DFT results

1. BaPdO3 (C2/m, monoclinic): r2SCAN effective mass of electrons at an angle of 17° to the normal of the ab plane 0.79 m_0, electron effective mass at 17° from the a axis 3.5 m_0, b-axis electron effective mass 3.6 m_0
2. NiTi(PO4)2 (P21/m): r2SCAN+U effective mass of electrons along the crystallographic a axis 9.2 m_0, b-axis electron effective mass 11 m_0, conduction-band effective mass normal to the (001) plane 30 m_0
3. Ba3Fe2ZrO8 (P-3m1, trigonal): r2SCAN+U conduction-band effective mass parallel to the ab plane 4.2 m_0, m_e* along c 22 m_0
4. CsCdGaBr4 (P21/m, monoclinic): r2SCAN+rVV10 b-axis electron effective mass 0.63 m_0, electron effective mass at 2° from the a axis 1.1 m_0, effective mass of electrons at an angle of 2° to the normal of the ab plane 2.1 m_0